Calculated properties

KCaSiS3 (C2/m) was studied in HSE06 hybrid DFT, where its ΔHf equals -1.49 eV/atom. Within r2SCAN meta-GGA, trigonal TaIn3O6 (P312, #149) is found to have a theoretical Eg of 2.66 eV.